DFT results

When trigonal In$_{2}$Ga$_{2}$SSe$_{3}$ (#156) (biaxially strained by +1.5% in the (0001) plane) is calculated with r2SCAN, the computed VBM–CBM gap is 0.71 eV.